## Si(110):H with one Si–H bond per top-layer atom, reaction Si-H* + Si2H6 → Si-SiH3* + SiH4, 1.25 nm² slab cell, gas phase at 10 Pa
transition-state theory on HSE06-D3(BJ)//r2SCAN+rVV10 results
remark: r2SCAN+rVV10 missed its lab check on sticking probabilities
Arrhenius activation energy of the reaction from the adsorbed state (250 °C): 2.26 eV
log10 of the rate constant of the reaction from the adsorbed state in s⁻¹ (250 °C): -10.4
log10 of the reverse rate constant in s⁻¹ (250 °C): -13.2
log10 of the reaction probability per collision (250 °C): -23.0

## a-InGaZnO (In:Ga:Zn = 4:2:3), Ga atom (bonded to 5 O; 3.59 Å from the defect) at an O vacancy (charge +2; the missing O was bonded to 1 In, 1 Ga and 1 Zn; nearest metals Zn at 2.0 Å, Ga at 2.5 Å, In at 2.5 Å, Zn at 3.2 Å and Ga at 3.6 Å)
HSE06 on r2SCAN geometries results
remark: such values missed their lab check; a learned potential made the glass
quadrupole coupling C_Q of ⁷¹Ga: 20.3 MHz

## bcc Mo Σ13 (431)[-111] symmetric tilt grain boundary containing Sn, solute concentration at the boundary of 1 atom/1.01 nm²
RPBE results
remark: only its sign in r2SCAN was checked against measurements
Rice-Wang change in the work of separation per solute atom (negative if embrittling) (solute at its most stable site on either fracture surface): -1.86 eV

## bare tungsten(110), bis(ethylcyclopentadienyl)ruthenium adsorbed on a full inhibitor layer of aniline (bound by aniline → C6H6N* + ½ H2; 2.0 per nm²), 1.48 nm² slab cell, gas phase at 10 Pa
transition-state theory on rev-vdW-DF2//r2SCAN+rVV10 results
remark: not checked against measurements; with estimated vibrations
log10 of the equilibrium fractional coverage by the intact molecule, ignoring reactions (250 °C): -6.0

## Br in place of one Ti atom 4.2 Å below the Al-terminated γ-TiAl(110) surface, indices of the four-atom cell
rev-vdW-DF2 results
remark: this method missed its lab check on pure metals
substitution energy (Br taken from gaseous HBr minus ½ H2, Ti returned to solid Ti): 2.18 eV

## Si vacancy with added H near the interface of SiO2 on the polar faces of 4H-SiC, 4H-SiC(0001) Si-face/SiO2, interface no. 1, 3.2 Å on the semiconductor side
HSE06 hybrid DFT results
remark: one site in one model; the defect moves or rebonds away from this site; not checked against measurements
passivation reaction energy (negative if exothermic) exchanging atoms with H2 molecules (Fermi level at mid-gap of 4H-SiC): -1.36 eV

## amorphous ternary oxide containing indium and zinc in a mole ratio of 1 to 1, In atom (neighbours O at 2.15, 2.17, 2.19 and 2.24 Å; H at 1.80 Å; nearest metal Zn at 2.96 Å; 1.8 Å from the defect) at interstitial H (charge -1; as H on metal; nearest metals In at 1.8 Å, Zn at 2.3 Å, Zn at 2.7 Å, Zn at 2.9 Å and Zn at 3.0 Å)
r2SCAN ΔSCF results
remark: not checked against measurements; a learned potential made the glass; usually not the lowest form at this charge; includes a lasting rearrangement of the glass; without the cell's charged background, about 0.2 eV higher per unit of positive charge
core-level In 3d binding-energy shift (relative to its element's mean in the defect-free film): -0.29 eV

## dissociative electron ionisation of an isolated HfOF molecule into HfO⁺, atomic fluorine and 2 outgoing electrons
r2SCAN-D4//ωB97X-D3(BJ) results
remark: not checked against measurements
thermochemical threshold energy at 0 K: 13.92 eV

## decomposition of surface-bound RhH(CO)3 to surface-bound Rh(CO)3 and hydrogen adatom on Rh(111)
RPBE//rev-vdW-DF2 results
remark: this method puts whole depositions too far uphill
reaction energy (each species adsorbed separately): -0.14 eV

## initially bare α-Al2O3(0001), after adsorbing 7.3 HBr per nm², removal of one surface atom as AlBr3(g), 1.37 nm² cell
RPBE//r2SCAN+rVV10 results
remark: not checked against measurements; a rebuilt layer, which a real surface needn't reach; an upper bound
removal energy (at the easiest site found, with any ligands taken from the surface): -0.18 eV

## the aqueous oxidation of the Si-Si bond of SiH-Si across the dimer of a nine-atom cage cut from Si(100) and capped with H (a cluster model of silicon) by H2O2, 3 further explicit waters, etchant at 1 mol/L, multistep oxidation
ωB97M-V/SMD//B3LYP-D4 results
remark: this method missed its lab check
gas-phase electronic part of the Gibbs energy barrier at 25 °C: 52.3 kJ/mol
continuum solvation part of the Gibbs energy barrier at 25 °C: 20.3 kJ/mol
zero-point part of the Gibbs energy barrier at 25 °C: -3.8 kJ/mol
thermal enthalpy part of the Gibbs energy barrier at 25 °C: 1.1 kJ/mol
entropic (-TΔS) part of the Gibbs energy barrier at 25 °C: 50.3 kJ/mol

## an adatom of Sb on free-standing monolayer 1T-SnS2
rev-vdW-DF2 results
remark: a further charge may be stable
most stable charge with Fermi level in mid gap: 1 e

## a-InGaZnO (In:Ga:Zn = 1:1:4), Zn atom (bonded to 3 O; to 4 O without the defect; 3.33 Å from the defect) at an O vacancy holding one H (charge +1; as H on metal; the missing O was bonded to 4 Zn; nearest metals Zn at 2.1 Å, Zn at 2.3 Å, Zn at 2.4 Å, Zn at 2.6 Å and Zn at 3.3 Å)
r2SCAN meta-GGA results
remark: not checked against measurements; a learned potential made the glass; includes a lasting rearrangement of the glass; without the cell's charged background, about 0.2 eV higher per unit of positive charge; with the core hole its sign may differ
initial-state Zn 1s binding-energy shift (relative to its element's mean in the defect-free film): 1.03 eV
initial-state Zn 1s binding-energy shift (relative to the same atom without the defect): 1.10 eV

## InCl(OH2) → In(OH2) + Cl (gas phase)
ωB97M-V//ωB97X-D3(BJ) results
remark: not checked against measurements
bond dissociation energy at 0 K: 4.64 eV

## MgCl2(10-14), reaction Mg* + 2 Cl* + 2 iPrOH(g) → Mg vacancy + Mg(OiPr)2(g) + 2 HCl(g) at a top Mg atom (originally bonded to 5 Cl), 1.56 nm² surface cell
RPBE//r2SCAN+rVV10 results
remark: r2SCAN+rVV10 missed its lab check on which materials etch
overall reaction energy per atom removed: 3.77 eV

## aluminum [Fm-3m], He in an interstitial site at the intrinsic (111) stacking fault, with respect to its lowest-energy site in the bulk
r2SCAN (VASP) results
remark: not checked against measurements
site energy (0.1 Å from the fault's middle, beside 1 Al): -0.104 eV
site energy (1.3 Å from the fault's middle, beside 3 Al): -0.295 eV
site energy (2.7 Å from the fault's middle, beside 4 Al): -0.014 eV
site energy (4.2 Å from the fault's middle, beside 4 Al): -0.010 eV
site energy (12.0 Å from the fault's middle, beside 4 Al): 0.078 eV

## regular Zn–O bond near the interface between amorphous InGa3Zn2O8 and amorphous Al2O3 on top of it, 0.5 Å into the amorphous InGa3Zn2O8 from interface 2, total charge 0, reaction: Zn-O + H2 → Zn-H + H-O
r2SCAN meta-GGA results
remark: one path at one site in one model; the H2 is bound to the site; the start is hardly a minimum; only H's modes are counted, with one too many at the saddle; not checked against measurements
zero-point correction to the forward barrier (with hydrogen): -0.011 eV
zero-point correction to the forward barrier (with deuterium): -0.008 eV
zero-point correction to the reverse barrier (with hydrogen): -0.063 eV
zero-point correction to the reverse barrier (with deuterium): -0.045 eV
zero-point correction to the reaction energy (with hydrogen): 0.052 eV
zero-point correction to the reaction energy (with deuterium): 0.037 eV

## reaction 10 NiAl(s) + [Al(N(CH3)2)3]2(g) → 2 Ni5Al3(s) + 6 AlN(s) + 3 C(s) + 9 CH4(g)
RPBE//rev-vdW-DF2 results
remark: this method missed its lab check, putting depositions too far uphill
electronic reaction energy: -13.90 eV
reaction free energy with each gas at 1 bar (200 °C): -19.09 eV
reaction free energy with each gas at 1 bar (300 °C): -20.00 eV
reaction free energy with each gas at 1 bar (400 °C): -20.90 eV

## alpha-quartz SiO2 [P3221], C on Si's site next to C on Si's site, charge +1, spin 1/2, about C1 symmetry, nucleus: Si with 4 O at 1.61 Å, 3.53 Å from the atom with the most spin
r2SCAN on HSE06 geometries results
net spin on the atom (in its Voronoi cell): 0.000 electrons

## amorphous In-Zn oxide (In:Zn = 1:2), Zn atom (neighbours O at 2.02, 2.04, 2.07, 2.11 and 2.13 Å; nearest metal Zn at 2.81 Å; 3.73 Å from the defect) at interstitial H (charge 0; as H on metal; nearest metals Zn at 1.7 Å, In at 2.1 Å, In at 2.5 Å, Zn at 2.9 Å and Zn at 3.0 Å)
LAK on r2SCAN geometries results
remark: a learned potential made the glass; the structure isn't a minimum in HSE06; the isotropic part lacks core polarization; this form is never the stable one in HSE06
isotropic ⁶⁷Zn hyperfine coupling: -10.0 MHz
principal ⁶⁷Zn hyperfine value (smallest in size): -7.9 MHz
principal ⁶⁷Zn hyperfine value (middle in size): -10.0 MHz
principal ⁶⁷Zn hyperfine value (largest in size): -12.1 MHz

## an extra Al atom in amorphous Ru70Ta30, relaxed from the largest voids, mean over sites
r2SCAN meta-GGA results
remark: this method missed its lab check; a learned potential made the glass; single hops understate the barrier to diffusion
barrier of the easiest single hop: 1.32 eV

## gaseous GeMe2(NH2)2, name: diaminodimethylgermane
ωB97M-V//ωB97X-D3(BJ) results
change in the cation's energy on relaxing from the neutral's geometry: -0.70 eV

## InSb [F-43m], Fe on In's site at the intrinsic stacking fault on (111), charge 0
PBEsol on r2SCAN geometries results
remark: not checked against measurements
segregation energy (on the site nearest the fault plane, negative if bound): -0.021 eV

## adsorbed Ru(C2H4) on Ru(10-11)
rev-vdW-DF2 results
net Bader charge on the adsorbate: 0.02 e
work function change on adsorption (one adsorbate per 0.93 nm²): -0.53 eV
highest harmonic wavenumber of the adsorbate: 3099 cm-1